Calculated properties

formula  symmetry  case  method  remark  result
NaLiAs₂F₁₂  R3̄m  -  BLYP  doubtful  directional harmonic mean hole mass ⟨1/mh*⟩⁻¹ 4.890 m_0
cuprous chromite (CuCrO₂)  C2/m  -0.5% equibiaxial strain in (001)  DFT (PBEsol)  doubtful  directional harmonic mean hole mass ⟨1/mh*⟩⁻¹ 2.550 m_0
LiNbBr₆  R3̄  -  DFT (PBE)  -  computed band gap 1.3 eV
LaZn2Pt3  Cmmm  +1.6% uniaxial strain along [010]  DFT (PBEsol)  -  computed band gap 0.0 eV
CaAu2Cd  Fm-3m  -  PET-OMat-S (machine-learned potential)  -  bulk modulus B 62 GPa
GeSn₄C  P3m1  -  PET-OMAD-S (machine-learned potential)  without LO-TO splitting  highest optical phonon frequency at Γ 568 cm-1
CdZnO2  Cm  -2% biaxial strain in the (001) plane  DFT (PBE)  -  strain energy 4.572 meV atom⁻¹; mean in-plane stress (negative in compression) -2.438 GPa
B5P3As2  R3m  -3% uniaxial strain along [0001]  DFT (LDA)  -  mean atomic volume 12 Å^3/atom